Simulation summary

Calculations on TaN (tantalum nitride) (space group P-62m, #189) (ε phase, tension parallel to [10-10] under uniaxial-stress conditions) with r2SCAN yield a dilatation at 15% applied strain in tension of 6.9 %, a dilatation at 17.5% applied strain in tension of 7.7 %, a dilatation at 20% applied strain in tension of 8.0 %, a dilatation at 22.5% applied strain in tension of 7.8 % and a dilatation at 25% applied strain in tension of 5.0 %.

With r2SCAN, we obtain for SiC (space group F-43m) (in shear on (110) along [1-10], other stresses relaxed) a relative volume change at 42% shear strain of -5.3 %, a relative volume change at 45.5% shear strain of -6.2 %, a relative volume change at 49% shear strain of -7.0 %, a relative volume change at 52.5% shear strain of -7.9 % and a relative volume change at 56% shear strain of -8.8 %.

With r2SCAN, we obtain for BeTe (beryllium telluride) (space group F-43m, #216) ((111)[1-10] shear loading, all other σij = 0) a relative volume change at 38.5% shear strain of -1.3 % and a relative volume change at 40.2% shear strain of -1.0 %.

With r2SCAN, we obtain for an ordered alloy with Te on 1 of 16 W sites in W (space group Im-3m) (neutral W15Te cell of symmetry Pm-3m, in tension along [100], other stresses relaxed) a dilatation at 1% applied strain in tension of 0.4 %, a dilatation at 2.5% applied strain in tension of 0.9 %, a dilatation at 5% applied strain in tension of 1.7 %, a dilatation at 7.5% applied strain in tension of 2.5 %, a dilatation at 10% applied strain in tension of 3.3 % and a dilatation at 12.5% applied strain in tension of 3.9 %.

Calculations on NbN (space group Fm-3m) (in shear on (110) along [001], other stresses relaxed) with r2SCAN (remark: in r2SCAN the structure is unstable, or nearly so, even before it's strained) yield a relative volume change at 15.8% shear strain of 0.1 %, a relative volume change at 17.5% shear strain of 0.1 %, a relative volume change at 21% shear strain of 0.0 %, a relative volume change at 24.5% shear strain of 0.0 %, a relative volume change at 28% shear strain of -0.1 % and a relative volume change at 31.5% shear strain of -0.2 %.

Calculations on TaAl3 (tantalum trialuminide) (space group I4/mmm, #139) (D0_22, (001)[010] shear superposed on 8 GPa hydrostatic pressure, other stresses relaxed, stress and strain counted from the hydrostatically loaded cell) with r2SCAN yield a relative volume change at 21% shear strain of 3.2 %.

Calculations on WC (space group P-6m2) (WC-type structure, under a constant hydrostatic pressure of 4 GPa, in tension along [2-1-10], other stresses relaxed, stress and strain counted from the hydrostatic state) with r2SCAN yield a dilatation at 15% applied strain in tension of 7.7 %, a dilatation at 17.5% applied strain in tension of 8.8 %, a dilatation at 20% applied strain in tension of 9.9 %, a dilatation at 22.5% applied strain in tension of 10.5 %, a dilatation at 25% applied strain in tension of 10.9 % and a dilatation at 27.5% applied strain in tension of 11.1 %.

Calculations on SrF2 (strontium fluoride) (space group Fm-3m, #225) (fluorite lattice, pulled along [110], free to deform laterally and in shear) with r2SCAN (remark: past the first instability in r2SCAN) yield a dilatation at 30% applied strain in tension of 19.5 % and a dilatation at 32.5% applied strain in tension of 21.7 %.

Calculations on GaSb (gallium antimonide) (space group F-43m, #216) ((111)[11-2] shear loading, all other σij = 0) with r2SCAN yield a relative volume change at 21% shear strain of -0.8 %, a relative volume change at 24.5% shear strain of -1.3 %, a relative volume change at 28% shear strain of -1.8 %, a relative volume change at 31.5% shear strain of -2.5 % and a relative volume change at 35% shear strain of -3.3 %.

With r2SCAN, we obtain for an ordered alloy with Mn on 1 of 8 Ga sites in GaAs (space group F-43m) (neutral Ga7MnAs8 cell of symmetry F-43m, in tension along [111], other stresses relaxed) a dilatation at 1% applied strain in tension of 0.5 %, a dilatation at 2.5% applied strain in tension of 1.3 %, a dilatation at 5% applied strain in tension of 2.7 %, a dilatation at 7.5% applied strain in tension of 4.3 %, a dilatation at 10% applied strain in tension of 6.0 % and a dilatation at 12.5% applied strain in tension of 7.9 %.

Calculations on Al3Sc (scandium trialuminide) (space group Pm-3m, #221) (L1_2 structure, uniaxial compression along [110], all other stress components relaxed) with r2SCAN yield a volumetric strain (expansion positive) under 0.8% compressive strain of -0.6 %, a volumetric strain (expansion positive) under 2% compressive strain of -1.4 %, a volumetric strain (expansion positive) under 4% compressive strain of -2.7 %, a volumetric strain (expansion positive) under 6% compressive strain of -4.2 %, a volumetric strain (expansion positive) under 8% compressive strain of -5.7 % and a volumetric strain (expansion positive) under 10% compressive strain of -7.1 %.

With r2SCAN, we obtain for InSb (indium antimonide) (space group F-43m, #216) ((111)[1-10] shear loading, all other σij = 0) a relative volume change at 21% shear strain of -1.2 %, a relative volume change at 24.5% shear strain of -1.7 %, a relative volume change at 28% shear strain of -2.4 %, a relative volume change at 31.5% shear strain of -3.4 % and a relative volume change at 35% shear strain of -4.6 %.

With r2SCAN, we obtain for PtAl2 (platinum dialuminide) (space group Fm-3m, #225) (fluorite-type structure, at 8 GPa hydrostatic pressure, shear on (001) along [110] with other stresses relaxed, stress and strain relative to the pressurized state) (remark: past the first instability in r2SCAN) a relative volume change at 10.5% shear strain of -0.2 %, a relative volume change at 14% shear strain of -0.4 %, a relative volume change at 17.5% shear strain of -0.8 %, a relative volume change at 21% shear strain of -1.3 %, a relative volume change at 24.5% shear strain of -2.0 % and a relative volume change at 28% shear strain of -3.0 %.

Calculations on TiAl (titanium aluminide) (space group P4/mmm, #123) (L1_0 structure under [100] compression, free to relax in all other stress components) with r2SCAN (remark: run without spin, though a magnetic state lies lower at the highest stress) yield a volumetric strain (expansion positive) under 0.8% compressive strain of -0.3 %, a volumetric strain (expansion positive) under 2% compressive strain of -0.6 %, a volumetric strain (expansion positive) under 4% compressive strain of -1.1 %, a volumetric strain (expansion positive) under 6% compressive strain of -1.6 %, a volumetric strain (expansion positive) under 8% compressive strain of -2.1 % and a volumetric strain (expansion positive) under 10% compressive strain of -2.4 %.

With r2SCAN, we obtain for Hf (hafnium) (space group P6_3/mmc, #194) ([2-1-10] tensile deformation with full transverse and shear relaxation) a dilatation at 8.1% applied strain in tension of 2.2 %, a dilatation at 8.8% applied strain in tension of 2.1 % and a dilatation at 10% applied strain in tension of 1.9 %.

With r2SCAN, we obtain for CeO2 (space group Fm-3m) (fluorite-type structure, in shear on (001) along [100], other stresses relaxed) a relative volume change at 21% shear strain of 3.2 % and a relative volume change at 24.5% shear strain of 4.3 %.

Calculations on InAs (space group F-43m) (under a constant hydrostatic pressure of 4 GPa, in shear on (111) along [11-2], other stresses relaxed, stress and strain counted from the hydrostatic state) with r2SCAN yield a relative volume change at 1.4% shear strain of 0.0 %, a relative volume change at 3.5% shear strain of 0.0 %, a relative volume change at 7% shear strain of -0.1 %, a relative volume change at 10.5% shear strain of -0.4 %, a relative volume change at 14% shear strain of -0.6 % and a relative volume change at 17.5% shear strain of -1.0 %.